Calculated properties

[HSE06] interstitial carbon near the 4H-SiC(0001)/Al2O3 interface, 2.8 Å into the amorphous Al2O3 from interface 1, the Si face, (0001), of 4H-SiC against Al2O3, bonded to 1 Al + 2 O at charge +2, bonded to 2 Al + 1 H + 1 O at charge -2 (remark: one site in one model; a metastable level; its depth differs with its charge; this method missed its lab check; includes rebonding): optical transition level for charge +2 → +1 above E_V of 4H-SiC = 2.76 eV, relaxation energy after the vertical transition from charge +2 to +1 = 1.65 eV, mass-weighted structural difference between the equilibrium geometries in charge states +2 and +1 = 3.9 amu^½ Å
[HSE06] V_Si near the interface in SiO2/4H-SiC model 4, with SiO2 on both polar faces, 1.3 Å from the SiO2/4H-SiC(000-1) interface (C face, interface 2), on the SiC side, site bonded to 4 C (remark: one site in one model; the defect moves or rebonds away from this site; includes a wider rearrangement of the stack; not converged with the cell's size; this method missed its lab check): optical transition level for charge +2 → +1 above E_V of 4H-SiC = 1.64 eV, relaxation energy after the vertical transition from charge +2 to +1 = 0.44 eV, optical transition level for charge +1 → +2 above E_V of 4H-SiC = 0.74 eV, relaxation energy after the vertical transition from charge +1 to +2 = 0.46 eV, mass-weighted structural difference between the equilibrium geometries in charge states +2 and +1 = 0.9 amu^½ Å